Calculated properties

Crystal & Space group & System & Method & Result \\
\hline
ordered Mg$_{0.5}$Zn$_{0.5}$O & P$\bar{4}$m2, tetragonal & biaxial ε$_∥$ = +1.2%, (001) plane & optB88-vdW & conduction-band effective mass 0.26 m_e \\
ordered Sn$_{0.2}$Si$_{0.8}$C & R3m, rhombohedral & (10$\bar{1}$0) biaxial strain, ε$_∥$ = +1.5%, ε$_⊥$ = 0 & GFN1-xTB (tight binding) & hole effective mass (harmonic mean over directions) 1.129 m_e; strain energy 7.771 meV per atom; ⟨σ$_∥$⟩ (tension positive) 6.881 GPa \\
fluorite-type NiSi$_2$ & - & -2.4% [001] uniaxial strain & TPSS & DOS within ~0.2 eV of E$_F$ 0.301 states/eV per atom; average Fermi velocity 6.471 10⁵ m/s; strain energy 1.564 meV per atom; σ$_{uniaxial}$ (tensile > 0) -1.611 GPa \\
B20 RuSi & - & - & r²SCAN & cell volume per atom 13.1 A^3/atom \\